DFT results

## barium strontium lead sulfide (Ba$_2$SrPbS$_4$) [P2/m]
HSE results
formation energy: -1.85 eV/atom

## scandium bismuth titanium oxide (ScBi$_3$Ti$_2$O$_9$) [C2/m]
r²SCAN results
remark: doubtful: it includes the strain energy of another functional's geometry
formation energy: -2.30 eV/atom

## As$_2$TeZr$_2$ [Immm]
r²SCAN results
formation energy: -1.00 eV/atom

## Na$_2$CdPb intermetallic [Cmcm]
PBEsol+D3 results
remark: doubtful: it includes the strain energy of another functional's geometry
formation energy: -0.15 eV/atom

## magnesium zirconium hafnium nitride (Mg$_2$ZrHfN$_4$) [P2/m]
PET-OMat-S (machine-learned potential) results
formation energy: -1.48 eV/atom

## B4Al2PSb5 [P3m1]
PET-OMAD-S (machine-learned potential) results
formation energy: 0.22 eV/atom

## NiAuSn$_6$ intermetallic [R-3]
GGA-PBEsol results
formation energy: -0.11 eV/atom

## lutetium nickel oxide (Lu$_2$Ni$_2$O$_7$) [Fd-3m]
r²SCAN results
formation energy: -2.29 eV/atom

## Ca$_3$NP$_2$Sc [Immm]
r²SCAN results
formation energy: -1.46 eV/atom

## C$_5$Si$_4$W [P3m1]
RPA@r2SCAN results
formation energy: -0.06 eV/atom

## C7H4Br2Se [P21/m]
LDA results
remark: doubtful: it includes the strain energy of another functional's geometry
formation energy: 0.17 eV/atom

## V6CoPd [Pm-3]
HSE results
remark: doubtful: it includes the strain energy of another functional's geometry
formation energy: -0.10 eV/atom

## Fe$_2$Pt$_2$Ni$_3$ intermetallic [Cmmm]
MACE-MPA-0 (machine-learned potential) results
formation energy: -0.03 eV/atom

## O$_6$SbScZn$_2$ [R3]
GGA-PBEsol results
formation energy: -2.06 eV/atom

## ordered Sr$_{0.75}$Ca$_{0.25}$O [Cmmm]
MACE-MPA-0 (machine-learned potential) results
formation energy: -2.89 eV/atom

## niobium molybdenum carbide (NbMo$_3$C$_4$) [Fmm2]
r²SCAN results
formation energy: -0.23 eV/atom